DFT (PBE) gives NbWRu2O8 (P2/m) (+1.6% biaxial strain in the (100) plane) an a-axis lattice constant of 4.709 Å, a unit cell dimension b of 2.961 Å, a cell parameter along the c axis of 9.792 Å, a density ρ of 7.381 g/cm3, a mean nearest-neighbour (NN) spacing of 1.993 Å and a minimum distance from Nb to its nearest neighbors of 2.002 Å. r2SCAN meta-GGA predicts that InGaAlSb3 (P3m1) has a cell volume per atom of 30.9 Å³/atom. DFT (PBE) gives Ti8Si5Ge3 (Cm) (at 8 GPa) a longest center-to-vertex distance in the Ti coordination polyhedron of 3.245 Å and a change in cell volume of -5.388 %. DFT (PBE) gives WNbIr2O8 (Pmmm) a cell volume per atom of 11.4 Å³/atom. r2SCAN meta-GGA predicts that NbWMo2S8 (Pmm2) (remark: doubtful: it includes the strain energy of another functional's geometry) has a ΔH_f of -1.00 eV/atom. DFT-LDA gives AlB3N4 (Amm2) a calculated minimum direct energy gap of 2.649 eV. DFT (PBEsol) gives Ni3Ag3Sn2 (R3m) (at 20 GPa) an a-axis lattice constant of 4.252 Å, a cell parameter along the c axis of 20.99 Å, a density ρ of 11.18 g/cm3, a mean nearest-neighbour (NN) spacing of 2.553 Å and an average distance from the Ag site to its 8 nearest neighbors of 2.621 Å. DFT (PBEsol) predicts that LaRhGe3 (I4mm) has a cell volume per atom of 19.4 Å³/atom. EAM (force field) predicts that FePtNi2 (Pmm2) (+1.5% uniaxial strain along [100], other dimensions held) has an E(ε) − E(0) of 1.802 meV atom⁻¹ and a uniaxial tensile stress (negative in compression) of 3.264 GPa. DFT (PBE) gives cubic CuTi2S4 (+1% biaxial strain in the (001) plane) (remark: doubtful) a DOS near E_F (about ±0.4 eV) of 0.484 states/eV per atom. DFT (PBEsol) gives Ca6As2Cl3Br3 (Pmmm) a cell volume per atom of 27.6 Å³/atom. DFT (PBEsol) gives a free-standing 2D crystal of MoSSe (+1.5% uniaxial strain in its plane, at right angles to a shortest lattice vector) (remark: doubtful) a conduction band minimum below the vacuum level of 4.45 eV.